DFT results

DFT (PBE) gives SnMgP₂ (I4̄2d) a V/N of 26 Å³ per atom.

DFT (PBE) predicts that WK₂Cl₆ (Fm3̄m) has a V/N of 27 Å³ per atom.